Calculated properties

At the DFT (r2SCAN) level, the (100) facet of CoTiGe$_2$ (P4/nmm) (9.2 Å film) shows an average nearest-neighbor distance of 2.446 Å, a distance between the top and bottom atomic planes of the slab of 7.870 Å and a minimum distance between any two atoms of 2.250 Å.

At the DFT (r2SCAN) level, the (100) facet of AlZn$_2$Mg$_2$ (P4/mbm) (16.5 Å film) shows an average nearest-neighbor distance of 2.608 Å, a distance between the top and bottom atomic planes of the slab of 14.98 Å and a minimum distance between any two atoms of 2.472 Å.

At the DFT (r2SCAN) level, the (100) facet of Hf$_2$Te$_3$ (P2$_1$/m) (13.9 Å film) shows an average nearest-neighbor distance of 2.852 Å, a distance between the top and bottom atomic planes of the slab of 13.63 Å and a minimum distance between any two atoms of 2.768 Å.

According to DFT (r2SCAN), the (110) surface of LiScPdSn (F-43m) (11.4 Å film) has an average nearest-neighbor distance of 2.704 Å, a distance between the top and bottom atomic planes of the slab of 12.02 Å and a minimum distance between any two atoms of 2.620 Å.

At the DFT (r2SCAN) level, the (11$\bar{2}$0) facet of Al$_3$Cu$_2$ (P$\bar{3}$m1) (4.1 Å film) shows an average nearest-neighbor distance of 2.485 Å, a distance between the top and bottom atomic planes of the slab of 2.272 Å and a minimum distance between any two atoms of 2.476 Å.

At the r²SCAN+D3(BJ) level, a two-dimensional structure of Sb$_2$SeTe$_2$ (P$\bar{1}$) (2 layers) shows an average nearest-neighbor distance of 2.920 Å, an out-of-plane distance between the outermost atoms of 17.58 Å and an average interlayer distance d of 10.18 Å.

According to DFT (PBEsol), a film, in (10$\bar{1}$0) orientation, of Ti$_2$WO$_6$ (about 13 Å thick (on the ordered crystal's own axes), with V for the outermost Ti) has an average nearest-neighbor distance of 1.915 Å, an out-of-plane distance between the outermost atoms of 11.23 Å and a distance from a substituent to the closest unsubstituted atom of the slab of 1.881 Å.

At the DFT (PBEsol) level, a film, in (100) orientation, of Rh$_2$BaGeP (about 8 Å thick, with Co for the outermost Rh) shows an average nearest-neighbor distance of 2.446 Å, an out-of-plane distance between the outermost atoms of 7.353 Å and a distance from a substituent to the closest unsubstituted atom of the slab of 2.143 Å.

According to DFT (r2SCAN), the (100) facet of PtCo$_2$Si$_2$ (P4/mbm) (13.2 Å film) (remark: doubtful: a missing or small moment may come from starting with too little spin, or none) has an average nearest-neighbor distance of 2.342 Å, a distance between the top and bottom atomic planes of the slab of 11.78 Å and a minimum distance between any two atoms of 2.259 Å.

At the DFT (r2SCAN) level, the (100) facet of ScCaSb (I4/mmm) (8.9 Å film) shows an average nearest-neighbor distance of 3.085 Å, a distance between the top and bottom atomic planes of the slab of 6.975 Å and a minimum distance between any two atoms of 3.006 Å.

According to DFT (r2SCAN), the (110) facet of Zn$_2$AuPt$_3$ (P4/mmm) (10.1 Å film) has an average nearest-neighbor distance of 2.637 Å, a distance between the top and bottom atomic planes of the slab of 8.225 Å and a minimum distance between any two atoms of 2.547 Å.

According to DFT (r2SCAN), the (110) facet of NiCo$_2$Rb$_2$S$_4$ (Fmmm) (7.3 Å film) has an average nearest-neighbor distance of 2.415 Å, a distance between the top and bottom atomic planes of the slab of 6.471 Å and a minimum distance between any two atoms of 2.106 Å.